First-principles data

Calculations on Ca2InO(OH)3 (space group P-3m1, trigonal) with r2SCAN yield a mass density of 3.48 g/cm3 and a cohesive energy (E_coh) of 4.43 eV atom⁻¹. With r2SCAN+rVV10, we obtain for the (0001) surface of 2H-MoTe2 (space group P63/mmc) a specific surface energy of 0.17 J m⁻². Calculations on CsPbF3 (031) (space group Amm2, orthorhombic) with r2SCAN+rVV10 yield a specific surface energy of 0.22 J m⁻². With r2SCAN+D4, we obtain for Te2SO7 (space group Pmn21, orthorhombic) a compression modulus of 36 GPa. Calculations on AgBSe2 (space group Pna21) (temperature: 900, bands: hse06, carriers: electrons, doping: 19) with perturbation theory (r2SCAN) yield an electronic contribution to the dielectric constant as entered in AMSET of 8.0. Calculations on TaC (space group I41md, tetragonal) with r2SCAN yield a mass density of 13.98 g/cm3, a cohesive energy (E_coh) of 8.07 eV atom⁻¹ and a density of states at the Fermi level of 0.328 per eV per atom. Experimentally, TaC (Fm-3m) has a cohesive energy of 391 kcal/mol. Experimentally, TaC (cubic, Fm-3m) has a density of 14.65 g/cm³ (single crystal, 298 K). With HSE06, we obtain for Zn3Ga4N6 (space group Pnnm, orthorhombic) a computed min. direct gap of 1.76 eV. With HSE06, we obtain for PbGa2O5 (space group Cmcm) a computed min. direct gap of 2.58 eV, a mass density of 7.14 g/cm3 and a formation energy with respect to competing phases of 86 meV atom⁻¹. With r2SCAN+U, we obtain for V2WO6 (space group P42/mnm, tetragonal) a computed EP at the smallest direct gap of 0.00 eV, a computed absorption onset offset E_onset − Eg of 0.13 eV, a birefringence Δn at 589 nm of 1.957 and an index of refraction at 589 nm of 3.20. Calculations on Ti5VC4 (space group C2/m) with r2SCAN yield a Drude plasma frequency calculated with r2SCAN of 2.67 eV, a r2SCAN resistivity of a square wire of width 8 nm at 300 K of 74.0 μΩ-cm, an electrical resistivity due to phonon scattering at 77 K, calculated with Ziman's formula and the r2SCAN functional of 7.09 μΩ-cm, a Drude relaxation time at 300 K (r2SCAN) of 8.8 fs, a temperature coefficient of the phonon-limited resistivity at 300 K of 0.436 % per K and a r2SCAN electrical resistivity anisotropy ratio (max/min) of 1.94. Calculations on WSi12As6 (001) (space group P-1, triclinic) with r2SCAN yield a work function φ of 5.19 eV. With r2SCAN, we obtain for CsTaO3 (space group P4mm, tetragonal) an optical dielectric constant of 3.60, a frequency of the lowest Γ-point optical mode of 79 cm⁻¹ and a highest Γ-point phonon frequency including LO–TO splitting of 909 cm⁻¹. Calculations on Ba2ZnBi2 (space group Ibam) with HSE06 (remark: without spin-orbit coupling) yield a computed energy band gap of 0.55 eV. With r2SCAN, we obtain for CsGaSBr2 (110) (space group C2/m, monoclinic) a specific surface energy of 0.06 J m⁻². With r2SCAN, we obtain for In2Ga3O7 (space group R-3m, rhombohedral) a reflectivity difference ΔR between polarisations at λ = 633 nm of 10 points, an imaginary part of the interband dielectric function averaged over 800–2500 nm of 4.4, a spectrally averaged (700–1350 nm) volume-normalised absorption of a small nanosphere in water of 39.8 μm² per μm³ and a spectrally averaged (400–700 nm) volume-normalised absorption of a small nanosphere in water of 1.8 μm² per μm³. Calculations on LiSi3As3 (space group C2/m, monoclinic) with r2SCAN+rVV10 yield a shear modulus G of 22 GPa and an elastic modulus of 54 GPa.